DFT results

Q: What does r2SCAN+rVV10 give for hexagonal potassium tin antimonide (KSnSb) [P6₃mc, #186]?
A: The ρ is 4.31 g/cm^3, the decomposition energy (negative if stable) is -46 meV atom⁻¹ and the atomisation energy per atom is 2.82 eV per atom.

Q: What does r2SCAN+rVV10 give for orthorhombic lanthanum copper magnesium selenide (LaCuMgSe₃) [Cmcm, #63]?
A: The ρ is 5.93 g/cm^3 and the atomisation energy per atom is 4.56 eV per atom.

Q: What does r2SCAN+rVV10 give for K3PdF5 [C2/m]?
A: The ρ is 3.30 g/cm^3, the decomposition energy (negative if stable) is 14 meV atom⁻¹ and the atomisation energy per atom is 3.81 eV per atom.

Task: estimate the vdW-DF3-opt2 result for trigonal ZrTeI [P3m1, #156].
Answer: ρ 6.30 g/cm^3, decomposition energy (negative if stable) 76 meV atom⁻¹ and N(EF) 0.70 per eV per atom

Task: estimate the r2SCAN meta-GGA result for Fr2YAcS4 [R-3m].
Answer: ρ 5.59 g/cm^3 and decomposition energy (negative if stable) 36 meV atom⁻¹

Task: estimate the r2SCAN+D4 result for monoclinic Ge₂Te₃I₄ [C2/m, #12].
Answer: ρ 5.18 g/cm^3 and decomposition energy (negative if stable) 70 meV atom⁻¹

Q: What does r2SCAN meta-GGA give for trigonal lithium dysprosium antimonide (Li₃DySb₂) [P-3m1, #164]?
A: The ρ is 5.55 g/cm^3, the decomposition energy (negative if stable) is -13 meV atom⁻¹ and the N(EF) is 0.01 per eV per atom.

Task: estimate the r2SCAN+D4 result for monoclinic Te₃Cl₂ [P2/c, #13].
Answer: ρ 4.28 g/cm^3 and decomposition energy (negative if stable) 45 meV atom⁻¹
In the lab, Te3Cl2 (P21/c) shows a density of 4.9 g/cm³ (single crystal, observed density, direct density measurement).

Q: What does r2SCAN+rVV10 give for monoclinic TlC₂O₂ [C2/m, #12]?
A: The ρ is 5.79 g/cm^3, the decomposition energy (negative if stable) is 300 meV atom⁻¹ and the atomisation energy per atom is 5.35 eV per atom.

Q: What does r2SCAN meta-GGA give for orthorhombic strontium cobalt tantalum oxide (Sr₄CoTaO₈) [Cmmm, #65]?
A: The ρ is 6.35 g/cm^3, the decomposition energy (negative if stable) is -29 meV atom⁻¹ and the atomisation energy per atom is 5.94 eV per atom.

Q: What does r2SCAN meta-GGA give for hexagonal intermetallic Ba₅In₃Ga₂Bi [P-6m2, #187]?
A: The ρ is 6.05 g/cm^3, the atomisation energy per atom is 3.00 eV per atom and the N(EF) is 0.226 per eV per atom.

Q: What does r2SCAN+rVV10 give for monoclinic ordered W₀.₅Mo₀.₅O₃ [Pc, #7]?
A: The ρ is 6.17 g/cm^3, the decomposition energy (negative if stable) is 3 meV atom⁻¹ and the atomisation energy per atom is 6.15 eV per atom.

Q: What does r2SCAN meta-GGA give for orthorhombic magnesium platinum rhodium oxide (MgPtRh₂O₆) [Cmmm, #65]?
A: The ρ is 7.85 g/cm^3, the atomisation energy per atom is 4.77 eV per atom and the N(EF) is 0.376 per eV per atom.

Q: What does r2SCAN meta-GGA give for fergusonite TbNbO₄?
A: The ρ is 7.04 g/cm^3 and the decomposition energy (negative if stable) is -120 meV atom⁻¹.

Task: estimate the r2SCAN+U result for rhombohedral indium chromium oxide (In₃Cr₅O₁₂) [R3, #146].
Answer: ρ 5.93 g/cm^3

Task: estimate the DFT (PBEsol) result for tetragonal intermetallic SrPd₂In₂ [P4/nmm, #129].
Answer: ρ 7.67 g/cm^3 and N(EF) 0.51 per eV per atom

Task: estimate the r2SCAN meta-GGA result for half-Heusler YPtBi.
Answer: ρ 10.87 g/cm^3, decomposition energy (negative if stable) -173 meV atom⁻¹, atomisation energy per atom 5.20 eV per atom and N(EF) 0.01 per eV per atom

Task: estimate the r2SCAN meta-GGA result for AgReO4 [Imma].
Answer: ρ 4.90 g/cm^3 and atomisation energy per atom 4.99 eV per atom
Experiment gives AgReO4 (I41/a) a density of 7.05 g/cm³ (298 K).

Task: estimate the r2SCAN meta-GGA result for monoclinic strontium platinum oxide (Sr₂Pt₃O₈) [C2/m, #12].
Answer: ρ 8.02 g/cm^3 and atomisation energy per atom 4.83 eV per atom

Task: estimate the r2SCAN meta-GGA result for cubic intermetallic NaMg₂Au [Fm-3m, #225].
Answer: ρ 5.74 g/cm^3, decomposition energy (negative if stable) 89 meV atom⁻¹, atomisation energy per atom 2.28 eV per atom and N(EF) 0.34 per eV per atom

Task: estimate the r2SCAN+rVV10 result for monoclinic TmAg₂AsS₄ [C2, #5].
Answer: ρ 5.89 g/cm^3

Q: What does r2SCAN+rVV10 give for rhombohedral sodium hafnium selenide (Na₂HfSe₃) [R-3, #148]?
A: The ρ is 5.45 g/cm^3, the decomposition energy (negative if stable) is 21 meV atom⁻¹ and the atomisation energy per atom is 4.35 eV per atom.

Task: estimate the r2SCAN meta-GGA result for tetragonal MoGeSi [I4mm, #107].
Answer: ρ 7.64 g/cm^3 and N(EF) 0.074 per eV per atom

Task: estimate the r2SCAN meta-GGA result for BaNb5O8 [P4/m].
Answer: ρ 6.71 g/cm^3, decomposition energy (negative if stable) -3 meV atom⁻¹, atomisation energy per atom 6.79 eV per atom and N(EF) 0.13 per eV per atom